We ran r2SCAN on Y3RhAl3Ge2 (P-62m, No. 189) and found that its resistivity ρ at 300 K is 43 μΩ-cm.
When NbTa2Ge2Si4 (C222, No. 21) is calculated with PBEsol, the resistivity ρ at 300 K is 39 μΩ-cm.